Computed values

Crystal, Space group, System, Functional, Result
CaMg2Rh(100) surface, "Pnma, no. 62", terminated by 2 Mg over Rh, DFT (r2SCAN), specific surface energy 1.1 J/m2
Al2BaGe2O8 feldspar, -, hydrogen at an interstitial site, hybrid DFT (HSE06), trap level Et − Ev (+/-) 4.36 eV; trap depth Ec − Et (+/-) 1.57 eV